First-principles data

Task: estimate the DFT-r2SCAN result for the (114) surface of Sr2Cu2ZnO2Te2 (I4/mmm).
Answer: surface energy 0.6 J/m²

Task: estimate the DFT-r2SCAN result for KCuZrTeSe2 (P2_1/m).
Answer: volume 27 Å³ per atom

Task: estimate the DFT-r2SCAN result for MnNi3Si8 (Pm-3m) (remark: the magnetic order is undecided).
Answer: largest atomic moment 1.22 μB, magnetisation 0.08 T, size of the spin polarisation at Fermi level 37 % and lead of parallel spins over the best other order 0.0 meV per magnetic atom

Task: estimate the DFT-r2SCAN result for Lu7NbSn16 (P-1).
Answer: shear modulus 41 GPa and Young's modulus 103 GPa

Task: estimate the r2SCAN+rVV10 result for Hg8Cd15SnSe8S16 (P1).
Answer: energy of formation -0.6 eV per atom

Q: What does DFT-HSE06 give for SrFeO4 (I41/amd)?
A: The calculated least direct gap is 3.23 eV.

Task: estimate the r2SCAN+rVV10 result for BaAc2Te4 (I-42d).
Answer: net moment 0.0 μB per atom

Task: estimate the DFT-r2SCAN result for the (110) surface of LaAuAl3 (I4mm).
Answer: surface energy 1.4 J/m²

Task: estimate the DFT-HSE06 result for CaBi2O4 (C2/c).
Answer: calculated band gap 3.7 eV

Task: estimate the DFT-r2SCAN result for BaSrLa2Mg2As2O12 (P4_2/nnm).
Answer: volume 12 Å³ per atom

Task: estimate the DFT-HSE06 result for Cs2LaSmS4 (Pmma) (remark: 4f levels left out).
Answer: calculated least direct gap 3.25 eV and calculated band gap with spin-orbit coupling 3.19 eV

Q: What does DFT-r2SCAN give for a (10-1)-oriented surface of SnIrCl5 (P2_1)?
A: The surface energy is 0.0 J/m².

Task: estimate the DFT-r2SCAN result for a (001)-oriented surface of Sc3Cu5 (P4/mmm).
Answer: surface energy 1.7 J/m²

Q: What does DFT-r2SCAN give for CoPd2Pt2 (R-3m)?
A: The largest atomic moment is 2.23 μB, the magnetisation is 0.57 T, the size of the spin polarisation at Fermi level is 57 % and the lead of parallel spins over the best other order is 20 meV per magnetic atom.

Task: estimate the DFT-r2SCAN result for the (110) surface of Th3Pd3Sb4 (I-43d).
Answer: ionization potential 4.4 eV

Q: What does DFT-HSE06 give for Cu3Al3Si5P8Se4 (I-4)?
A: The net moment is 0.0 μB per atom.